Calculated properties

At the binary-encounter-Bethe (BEB) theory on Hartree-Fock orbitals with an ωB97M-V threshold level, gaseous YCl3(C2H4) (name: trichloro(ethylene)yttrium) (remark: not checked against measurements; Hartree-Fock's electronic state may differ from DFT's) shows a Maxwellian electron-impact ionization rate coefficient at T_e = 2 eV of 2.9e-16 m³/s, a Maxwellian electron-impact ionization rate coefficient at T_e = 3 eV of 3e-15 m³/s, a Maxwellian electron-impact ionization rate coefficient at T_e = 5 eV of 2.2e-14 m³/s and a Maxwellian electron-impact ionization rate coefficient at T_e = 10 eV of 1.2e-13 m³/s. At the binary-encounter-Bethe (BEB) theory on Hartree-Fock orbitals with an ωB97M-V threshold level, gaseous imidazole (remark: not checked against measurements) shows a Maxwellian electron-impact ionization rate coefficient at T_e = 2 eV of 3.2e-16 m³/s, a Maxwellian electron-impact ionization rate coefficient at T_e = 3 eV of 2.2e-15 m³/s, a Maxwellian electron-impact ionization rate coefficient at T_e = 5 eV of 1.3e-14 m³/s and a Maxwellian electron-impact ionization rate coefficient at T_e = 10 eV of 6.5e-14 m³/s. At the binary-encounter-Bethe (BEB) theory on Hartree-Fock orbitals with an ωB97M-V threshold level, gaseous IrCl2(OH) (name: dichloro(hydroxo)iridium) (remark: not checked against measurements; Hartree-Fock's electronic state may differ from DFT's; a ground state's spin is unsure) shows a Maxwellian electron-impact ionization rate coefficient at T_e = 2 eV of 2.7e-16 m³/s, a Maxwellian electron-impact ionization rate coefficient at T_e = 3 eV of 2.3e-15 m³/s, a Maxwellian electron-impact ionization rate coefficient at T_e = 5 eV of 1.5e-14 m³/s and a Maxwellian electron-impact ionization rate coefficient at T_e = 10 eV of 8.4e-14 m³/s. According to binary-encounter-Bethe (BEB) theory on Hartree-Fock orbitals with an ωB97M-V threshold, gaseous OsOCl3 (name: trichlorooxoosmium) (remark: not checked against measurements; Hartree-Fock's electronic state may differ from DFT's) has a Maxwellian electron-impact ionization rate coefficient at T_e = 2 eV of 1.7e-16 m³/s, a Maxwellian electron-impact ionization rate coefficient at T_e = 3 eV of 1.8e-15 m³/s, a Maxwellian electron-impact ionization rate coefficient at T_e = 5 eV of 1.4e-14 m³/s and a Maxwellian electron-impact ionization rate coefficient at T_e = 10 eV of 8.5e-14 m³/s. According to binary-encounter-Bethe (BEB) theory on Hartree-Fock orbitals with an ωB97M-V threshold, gaseous CHF=CF (name: 1,2-difluorovinyl radical) (remark: not checked against measurements) has a Maxwellian electron-impact ionization rate coefficient at T_e = 2 eV of 5.9e-17 m³/s, a Maxwellian electron-impact ionization rate coefficient at T_e = 3 eV of 5.4e-16 m³/s, a Maxwellian electron-impact ionization rate coefficient at T_e = 5 eV of 4e-15 m³/s and a Maxwellian electron-impact ionization rate coefficient at T_e = 10 eV of 2.6e-14 m³/s. According to binary-encounter-Bethe (BEB) theory on Hartree-Fock orbitals with an ωB97M-V threshold, gaseous Nb(NtBu) (name: (tert-butylimido)niobium) (remark: not checked against measurements; Hartree-Fock's electronic state may differ from DFT's) has a Maxwellian electron-impact ionization rate coefficient at T_e = 2 eV of 2e-15 m³/s, a Maxwellian electron-impact ionization rate coefficient at T_e = 3 eV of 9.2e-15 m³/s, a Maxwellian electron-impact ionization rate coefficient at T_e = 5 eV of 4e-14 m³/s and a Maxwellian electron-impact ionization rate coefficient at T_e = 10 eV of 1.6e-13 m³/s. At the binary-encounter-Bethe (BEB) theory on Hartree-Fock orbitals with an ωB97M-V threshold level, gaseous Ga(EtCp)Me (name: (ethylcyclopentadienyl)(methyl)gallium) (remark: not checked against measurements) shows a Maxwellian electron-impact ionization rate coefficient at T_e = 2 eV of 1.3e-15 m³/s, a Maxwellian electron-impact ionization rate coefficient at T_e = 3 eV of 7.2e-15 m³/s, a Maxwellian electron-impact ionization rate coefficient at T_e = 5 eV of 3.7e-14 m³/s and a Maxwellian electron-impact ionization rate coefficient at T_e = 10 eV of 1.7e-13 m³/s. At the binary-encounter-Bethe (BEB) theory on Hartree-Fock orbitals with an ωB97M-V threshold level, gaseous BFBr2 (name: dibromofluoroborane) (remark: not checked against measurements) shows a Maxwellian electron-impact ionization rate coefficient at T_e = 2 eV of 1.8e-16 m³/s, a Maxwellian electron-impact ionization rate coefficient at T_e = 3 eV of 1.7e-15 m³/s, a Maxwellian electron-impact ionization rate coefficient at T_e = 5 eV of 1.2e-14 m³/s and a Maxwellian electron-impact ionization rate coefficient at T_e = 10 eV of 6.7e-14 m³/s. According to binary-encounter-Bethe (BEB) theory on Hartree-Fock orbitals with an ωB97M-V threshold, gaseous AsCl2 (name: arsenic dichloride) (remark: not checked against measurements) has a Maxwellian electron-impact ionization rate coefficient at T_e = 2 eV of 2.9e-16 m³/s, a Maxwellian electron-impact ionization rate coefficient at T_e = 3 eV of 2.2e-15 m³/s, a Maxwellian electron-impact ionization rate coefficient at T_e = 5 eV of 1.4e-14 m³/s and a Maxwellian electron-impact ionization rate coefficient at T_e = 10 eV of 7.3e-14 m³/s. At the binary-encounter-Bethe (BEB) theory on Hartree-Fock orbitals with an ωB97M-V threshold level, gaseous HfI (name: hafnium monoiodide) (remark: not checked against measurements; its ionization threshold is unsure; Hartree-Fock's electronic state may differ from DFT's) shows a Maxwellian electron-impact ionization rate coefficient at T_e = 2 eV of 1.6e-15 m³/s, a Maxwellian electron-impact ionization rate coefficient at T_e = 3 eV of 8.1e-15 m³/s, a Maxwellian electron-impact ionization rate coefficient at T_e = 5 eV of 3.5e-14 m³/s and a Maxwellian electron-impact ionization rate coefficient at T_e = 10 eV of 1.2e-13 m³/s. At the binary-encounter-Bethe (BEB) theory on Hartree-Fock orbitals with an ωB97M-V threshold level, gaseous GaCl2(NMe3) (name: dichloro(trimethylamine)gallium) (remark: not checked against measurements) shows a Maxwellian electron-impact ionization rate coefficient at T_e = 2 eV of 5.8e-16 m³/s, a Maxwellian electron-impact ionization rate coefficient at T_e = 3 eV of 4.1e-15 m³/s, a Maxwellian electron-impact ionization rate coefficient at T_e = 5 eV of 2.5e-14 m³/s and a Maxwellian electron-impact ionization rate coefficient at T_e = 10 eV of 1.3e-13 m³/s. At the binary-encounter-Bethe (BEB) theory on Hartree-Fock orbitals with an ωB97M-V threshold level, gaseous toluene (remark: not checked against measurements) shows a Maxwellian electron-impact ionization rate coefficient at T_e = 2 eV of 5.6e-16 m³/s, a Maxwellian electron-impact ionization rate coefficient at T_e = 3 eV of 3.8e-15 m³/s, a Maxwellian electron-impact ionization rate coefficient at T_e = 5 eV of 2.2e-14 m³/s and a Maxwellian electron-impact ionization rate coefficient at T_e = 10 eV of 1.1e-13 m³/s. At the binary-encounter-Bethe (BEB) theory on Hartree-Fock orbitals with an ωB97M-V threshold level, gaseous BClBr (name: bromochloroboron) (remark: not checked against measurements) shows a Maxwellian electron-impact ionization rate coefficient at T_e = 2 eV of 2.8e-16 m³/s, a Maxwellian electron-impact ionization rate coefficient at T_e = 3 eV of 2.1e-15 m³/s, a Maxwellian electron-impact ionization rate coefficient at T_e = 5 eV of 1.3e-14 m³/s and a Maxwellian electron-impact ionization rate coefficient at T_e = 10 eV of 6.5e-14 m³/s. According to binary-encounter-Bethe (BEB) theory on Hartree-Fock orbitals with an ωB97M-V threshold, gaseous tBuNH2 (name: tert-butylamine) (remark: not checked against measurements) has a Maxwellian electron-impact ionization rate coefficient at T_e = 2 eV of 2.3e-16 m³/s, a Maxwellian electron-impact ionization rate coefficient at T_e = 3 eV of 2e-15 m³/s, a Maxwellian electron-impact ionization rate coefficient at T_e = 5 eV of 1.4e-14 m³/s and a Maxwellian electron-impact ionization rate coefficient at T_e = 10 eV of 8.3e-14 m³/s. At the binary-encounter-Bethe (BEB) theory on Hartree-Fock orbitals with an ωB97M-V threshold level, gaseous InF2 (name: indium difluoride) (remark: not checked against measurements) shows a Maxwellian electron-impact ionization rate coefficient at T_e = 2 eV of 6.4e-17 m³/s, a Maxwellian electron-impact ionization rate coefficient at T_e = 3 eV of 5.7e-16 m³/s, a Maxwellian electron-impact ionization rate coefficient at T_e = 5 eV of 4.2e-15 m³/s and a Maxwellian electron-impact ionization rate coefficient at T_e = 10 eV of 2.7e-14 m³/s. According to binary-encounter-Bethe (BEB) theory on Hartree-Fock orbitals with an ωB97M-V threshold, gaseous ZnEt(SH) (name: ethyl(sulfanyl)zinc) (remark: not checked against measurements) has a Maxwellian electron-impact ionization rate coefficient at T_e = 2 eV of 4.2e-16 m³/s, a Maxwellian electron-impact ionization rate coefficient at T_e = 3 eV of 3.2e-15 m³/s, a Maxwellian electron-impact ionization rate coefficient at T_e = 5 eV of 1.9e-14 m³/s and a Maxwellian electron-impact ionization rate coefficient at T_e = 10 eV of 9.2e-14 m³/s. According to binary-encounter-Bethe (BEB) theory on Hartree-Fock orbitals with an ωB97M-V threshold, gaseous RhH(PF3) (name: hydrido(trifluorophosphine)rhodium) (remark: not checked against measurements; Hartree-Fock's electronic state may differ from DFT's) has a Maxwellian electron-impact ionization rate coefficient at T_e = 2 eV of 3.8e-16 m³/s, a Maxwellian electron-impact ionization rate coefficient at T_e = 3 eV of 2.5e-15 m³/s, a Maxwellian electron-impact ionization rate coefficient at T_e = 5 eV of 1.5e-14 m³/s and a Maxwellian electron-impact ionization rate coefficient at T_e = 10 eV of 7.2e-14 m³/s. At the binary-encounter-Bethe (BEB) theory on Hartree-Fock orbitals with an ωB97M-V threshold level, gaseous AlCl2(PH3) (name: dichloro(phosphine)aluminium) (remark: not checked against measurements) shows a Maxwellian electron-impact ionization rate coefficient at T_e = 2 eV of 7.8e-16 m³/s, a Maxwellian electron-impact ionization rate coefficient at T_e = 3 eV of 4.6e-15 m³/s, a Maxwellian electron-impact ionization rate coefficient at T_e = 5 eV of 2.4e-14 m³/s and a Maxwellian electron-impact ionization rate coefficient at T_e = 10 eV of 1.1e-13 m³/s. At the binary-encounter-Bethe (BEB) theory on Hartree-Fock orbitals with an ωB97M-V threshold level, gaseous SiF(SH) (name: fluoro(sulfanyl)silicon) (remark: not checked against measurements) shows a Maxwellian electron-impact ionization rate coefficient at T_e = 2 eV of 2.8e-16 m³/s, a Maxwellian electron-impact ionization rate coefficient at T_e = 3 eV of 2.1e-15 m³/s, a Maxwellian electron-impact ionization rate coefficient at T_e = 5 eV of 1.2e-14 m³/s and a Maxwellian electron-impact ionization rate coefficient at T_e = 10 eV of 5.9e-14 m³/s. According to binary-encounter-Bethe (BEB) theory on Hartree-Fock orbitals with an ωB97M-V threshold, gaseous CuCl(C2H4) (name: chloro(ethylene)copper) (remark: not checked against measurements; Hartree-Fock's electronic state may differ from DFT's) has a Maxwellian electron-impact ionization rate coefficient at T_e = 2 eV of 3.6e-16 m³/s, a Maxwellian electron-impact ionization rate coefficient at T_e = 3 eV of 2.6e-15 m³/s, a Maxwellian electron-impact ionization rate coefficient at T_e = 5 eV of 1.5e-14 m³/s and a Maxwellian electron-impact ionization rate coefficient at T_e = 10 eV of 7.4e-14 m³/s. According to binary-encounter-Bethe (BEB) theory on Hartree-Fock orbitals with an ωB97M-V threshold, gaseous GaMe3(OH2) (name: aquatrimethylgallium) (remark: not checked against measurements) has a Maxwellian electron-impact ionization rate coefficient at T_e = 2 eV of 3.8e-16 m³/s, a Maxwellian electron-impact ionization rate coefficient at T_e = 3 eV of 2.9e-15 m³/s, a Maxwellian electron-impact ionization rate coefficient at T_e = 5 eV of 1.9e-14 m³/s and a Maxwellian electron-impact ionization rate coefficient at T_e = 10 eV of 9.9e-14 m³/s. At the binary-encounter-Bethe (BEB) theory on Hartree-Fock orbitals with an ωB97M-V threshold level, gaseous Se(NMe2)2 (name: bis(dimethylamido)selenium) (remark: not checked against measurements) shows a Maxwellian electron-impact ionization rate coefficient at T_e = 2 eV of 8.3e-16 m³/s, a Maxwellian electron-impact ionization rate coefficient at T_e = 3 eV of 5.2e-15 m³/s, a Maxwellian electron-impact ionization rate coefficient at T_e = 5 eV of 2.9e-14 m³/s and a Maxwellian electron-impact ionization rate coefficient at T_e = 10 eV of 1.4e-13 m³/s. At the binary-encounter-Bethe (BEB) theory on Hartree-Fock orbitals with an ωB97M-V threshold level, gaseous As(OMe)3 (name: trimethoxyarsine) (remark: not checked against measurements) shows a Maxwellian electron-impact ionization rate coefficient at T_e = 2 eV of 2.3e-16 m³/s, a Maxwellian electron-impact ionization rate coefficient at T_e = 3 eV of 2.1e-15 m³/s, a Maxwellian electron-impact ionization rate coefficient at T_e = 5 eV of 1.5e-14 m³/s and a Maxwellian electron-impact ionization rate coefficient at T_e = 10 eV of 9.2e-14 m³/s. At the binary-encounter-Bethe (BEB) theory on Hartree-Fock orbitals with an ωB97M-V threshold level, gaseous CrI (name: chromium monoiodide) (remark: not checked against measurements; its ionization threshold is unsure; Hartree-Fock's electronic state may differ from DFT's) shows a Maxwellian electron-impact ionization rate coefficient at T_e = 2 eV of 8.5e-16 m³/s, a Maxwellian electron-impact ionization rate coefficient at T_e = 3 eV of 5.1e-15 m³/s, a Maxwellian electron-impact ionization rate coefficient at T_e = 5 eV of 2.5e-14 m³/s and a Maxwellian electron-impact ionization rate coefficient at T_e = 10 eV of 9.6e-14 m³/s. According to binary-encounter-Bethe (BEB) theory on Hartree-Fock orbitals with an ωB97M-V threshold, gaseous SiH3I (name: iodosilane) (remark: not checked against measurements) has a Maxwellian electron-impact ionization rate coefficient at T_e = 2 eV of 4.8e-16 m³/s, a Maxwellian electron-impact ionization rate coefficient at T_e = 3 eV of 3.4e-15 m³/s, a Maxwellian electron-impact ionization rate coefficient at T_e = 5 eV of 1.9e-14 m³/s and a Maxwellian electron-impact ionization rate coefficient at T_e = 10 eV of 8.6e-14 m³/s. At the binary-encounter-Bethe (BEB) theory on Hartree-Fock orbitals with an ωB97M-V threshold level, gaseous BMe3(NH3) (name: amminetrimethylboron) (remark: not checked against measurements) shows a Maxwellian electron-impact ionization rate coefficient at T_e = 2 eV of 3.9e-16 m³/s, a Maxwellian electron-impact ionization rate coefficient at T_e = 3 eV of 3.1e-15 m³/s, a Maxwellian electron-impact ionization rate coefficient at T_e = 5 eV of 2e-14 m³/s and a Maxwellian electron-impact ionization rate coefficient at T_e = 10 eV of 1e-13 m³/s. According to binary-encounter-Bethe (BEB) theory on Hartree-Fock orbitals with an ωB97M-V threshold, gaseous Zn(NHMe)2 (name: bis(methylamido)zinc) (remark: not checked against measurements) has a Maxwellian electron-impact ionization rate coefficient at T_e = 2 eV of 6.9e-16 m³/s, a Maxwellian electron-impact ionization rate coefficient at T_e = 3 eV of 4.1e-15 m³/s, a Maxwellian electron-impact ionization rate coefficient at T_e = 5 eV of 2.1e-14 m³/s and a Maxwellian electron-impact ionization rate coefficient at T_e = 10 eV of 9.8e-14 m³/s. According to binary-encounter-Bethe (BEB) theory on Hartree-Fock orbitals with an ωB97M-V threshold, gaseous OiPr (name: isopropoxyl radical) (remark: not checked against measurements) has a Maxwellian electron-impact ionization rate coefficient at T_e = 2 eV of 8.8e-17 m³/s, a Maxwellian electron-impact ionization rate coefficient at T_e = 3 eV of 9.4e-16 m³/s, a Maxwellian electron-impact ionization rate coefficient at T_e = 5 eV of 7.8e-15 m³/s and a Maxwellian electron-impact ionization rate coefficient at T_e = 10 eV of 5e-14 m³/s. At the binary-encounter-Bethe (BEB) theory on Hartree-Fock orbitals with an ωB97M-V threshold level, gaseous SnCl3(OEt) (name: trichloro(ethoxo)tin) (remark: not checked against measurements) shows a Maxwellian electron-impact ionization rate coefficient at T_e = 2 eV of 2.5e-16 m³/s, a Maxwellian electron-impact ionization rate coefficient at T_e = 3 eV of 2.6e-15 m³/s, a Maxwellian electron-impact ionization rate coefficient at T_e = 5 eV of 2e-14 m³/s and a Maxwellian electron-impact ionization rate coefficient at T_e = 10 eV of 1.2e-13 m³/s. At the binary-encounter-Bethe (BEB) theory on Hartree-Fock orbitals with an ωB97M-V threshold level, gaseous TiOI (name: iodooxotitanium) (remark: not checked against measurements; its ionization threshold is unsure; Hartree-Fock's electronic state may differ from DFT's) shows a Maxwellian electron-impact ionization rate coefficient at T_e = 2 eV of 5.6e-16 m³/s, a Maxwellian electron-impact ionization rate coefficient at T_e = 3 eV of 3.9e-15 m³/s, a Maxwellian electron-impact ionization rate coefficient at T_e = 5 eV of 2.1e-14 m³/s and a Maxwellian electron-impact ionization rate coefficient at T_e = 10 eV of 9e-14 m³/s. At the binary-encounter-Bethe (BEB) theory on Hartree-Fock orbitals with an ωB97M-V threshold level, gaseous Te(iPr) (name: isopropyltellurium) (remark: not checked against measurements; a structure keeps a stray imaginary mode) shows a Maxwellian electron-impact ionization rate coefficient at T_e = 2 eV of 8.6e-16 m³/s, a Maxwellian electron-impact ionization rate coefficient at T_e = 3 eV of 5.1e-15 m³/s, a Maxwellian electron-impact ionization rate coefficient at T_e = 5 eV of 2.6e-14 m³/s and a Maxwellian electron-impact ionization rate coefficient at T_e = 10 eV of 1.1e-13 m³/s. According to binary-encounter-Bethe (BEB) theory on Hartree-Fock orbitals with an ωB97M-V threshold, gaseous GeH(NH2)3 (name: triaminogermane) (remark: not checked against measurements) has a Maxwellian electron-impact ionization rate coefficient at T_e = 2 eV of 2.8e-16 m³/s, a Maxwellian electron-impact ionization rate coefficient at T_e = 3 eV of 2.2e-15 m³/s, a Maxwellian electron-impact ionization rate coefficient at T_e = 5 eV of 1.4e-14 m³/s and a Maxwellian electron-impact ionization rate coefficient at T_e = 10 eV of 7.5e-14 m³/s.